First-principles data

An O atom (of a hydroxyl; neighbours Zn at 2.00 Å (which has 4 O), Zn at 2.00 Å (4 O), Zn at 2.20 Å (3 O); H at 0.994 Å; 0.99 Å from the defect) at interstitial H (charge -1; as a hydroxyl; nearest metals Zn at 2.3 Å, Zn at 2.3 Å, Zn at 2.4 Å, Zn at 2.6 Å and Zn at 2.9 Å) in a-GaZnO (Ga:Zn = 1:5) was studied in LAK on r2SCAN geometries (remark: such values missed their lab check; a learned potential made the glass; it may ionize in a larger cell; metals trap two of the electrons, and in HSE06 such forms are almost never as stable as charge +1; includes a lasting rearrangement of the glass), where its quadrupole coupling C_Q of ¹⁷O equals -5.10 MHz and its field-gradient asymmetry η equals 0.12. An O atom (neighbours Ga at 1.89 Å (which has 4 O), Ga at 1.96 Å (4 O), Ga at 1.98 Å (4 O), Zn at 2.19 Å (4 O); 3.83 Å from the defect) at an O vacancy (charge +2; the missing O was bonded to 3 Ga; nearest metals Ga at 2.4 Å, Ga at 2.8 Å, Ga at 2.9 Å, Ga at 3.2 Å and Ga at 3.3 Å) in amorphous indium gallium zinc oxide with an atomic ratio of In:Ga:Zn = 1:4:1 was studied in LAK on r2SCAN geometries (remark: such values missed their lab check; a learned potential made the glass; includes a lasting rearrangement of the glass), where its quadrupole coupling C_Q of ¹⁷O equals 3.33 MHz and its field-gradient asymmetry η equals 0.32. An O atom (bonded to 2 Ga and 1 Zn at 1.81 to 1.98 Å) in amorphous Ga-Zn oxide (Ga:Zn = 5:1) (defect-free, quenched sample 6) was studied in LAK on r2SCAN geometries (remark: such values missed their lab check; a learned potential made the glass), where its quadrupole coupling C_Q of ¹⁷O equals 4.45 MHz. Within LAK on r2SCAN geometries, an O atom (bonded to 2 In and 2 Zn; 3.46 Å from the defect) at an O vacancy (charge 0; the missing O was bonded to 2 In and 2 Zn; nearest metals In at 1.7 Å, Zn at 2.1 Å, Zn at 2.4 Å, In at 2.6 Å and Zn at 3.2 Å) in amorphous In-Zn oxide (In:Zn = 1:2) (remark: such values missed their lab check; a learned potential made the glass; it may ionize in a larger cell) is found to have a quadrupole coupling C_Q of ¹⁷O of 1.63 MHz. Within HSE06 on r2SCAN geometries, an O atom (bonded to 1 Ga and 2 Zn; 2.43 Å from the defect) at interstitial H (charge +1; as a hydroxyl; nearest metals In at 2.7 Å, In at 2.8 Å, Zn at 2.9 Å, Zn at 2.9 Å and Ga at 3.1 Å) in amorphous indium gallium zinc oxide with an atomic ratio of In:Ga:Zn = 1:1:2 (remark: such values missed their lab check; a learned potential made the glass) is found to have a quadrupole coupling C_Q of ¹⁷O of -4.74 MHz. Within LAK on r2SCAN geometries, an O atom (bonded to 3 In and 1 Ga; 3.78 Å from the defect) at an O vacancy holding two H (charge 0; as two H on metals; the missing O was bonded to 1 In and 2 Ga; nearest metals Ga at 2.0 Å, Ga at 2.1 Å, In at 2.4 Å, In at 2.9 Å and Ga at 3.6 Å) in amorphous In-Ga oxide (In:Ga = 2:1) (remark: such values missed their lab check; a learned potential made the glass) is found to have a quadrupole coupling C_Q of ¹⁷O of -2.64 MHz. Within LAK on r2SCAN geometries, an O atom (bonded to 3 Ga; 3.89 Å from the defect) at interstitial H (charge +1; as a hydroxyl; nearest metals Ga at 2.4 Å, Ga at 2.5 Å, Ga at 2.5 Å, Ga at 2.6 Å and Ga at 3.0 Å) in amorphous Ga2O3 (remark: such values missed their lab check; a learned potential made the glass) is found to have a quadrupole coupling C_Q of ¹⁷O of 6.81 MHz. Within LAK on r2SCAN geometries, an O atom (bonded to 1 In, 1 Ga and 1 Zn; 3.23 Å from the defect) at two interstitial H from a split H2 (charge 0; as one H on metal and a hydroxyl; the metals nearest to either H are Zn at 1.6 Å, Ga at 2.4 Å, Zn at 2.5 Å, Ga at 2.6 Å and Zn at 2.7 Å) in a-InGaZnO4 (low density, 5.53 g/cc) (remark: such values missed their lab check; a learned potential made the glass) is found to have a quadrupole coupling C_Q of ¹⁷O of 5.49 MHz. An O atom (bonded to 3 In and 1 Zn at 2.09 to 2.20 Å) in a-InZnO (In:Zn = 2:1) (no defects, quench #6) was studied in r2SCAN with semicore states (remark: such values missed their lab check; a learned potential made the glass), where its quadrupole coupling C_Q of ¹⁷O equals 3.09 MHz. Within r2SCAN with semicore states, an O atom (bonded to 1 Ga and 3 Zn at 1.82 to 2.25 Å) in amorphous Ga-Zn oxide (Ga:Zn = 1:1) (defect-free, quenched sample 7) (remark: such values missed their lab check; a learned potential made the glass) is found to have a quadrupole coupling C_Q of ¹⁷O of -3.52 MHz. An O atom (bonded to 1 In and 2 Ga at 1.86 to 2.18 Å) in amorphous In-Ga oxide (In:Ga = 1:5) (defect-free, quenched sample 8) was studied in LAK on r2SCAN geometries (remark: such values missed their lab check; a learned potential made the glass), where its quadrupole coupling C_Q of ¹⁷O equals 5.58 MHz. Within HSE06 on r2SCAN geometries, an O atom (bonded to 1 In, 1 Ga and 2 Zn; 2.71 Å from the defect) at an O vacancy holding one H (charge +1; as H on metal; the missing O was bonded to 2 In and 2 Zn; nearest metals Zn at 2.0 Å, In at 2.1 Å, In at 2.1 Å, Ga at 3.7 Å and Ga at 3.7 Å) in amorphous indium gallium zinc oxide with an atomic ratio of In:Ga:Zn = 5:1:6 (remark: such values missed their lab check; a learned potential made the glass; includes a lasting rearrangement of the glass) is found to have a quadrupole coupling C_Q of ¹⁷O of -3.96 MHz.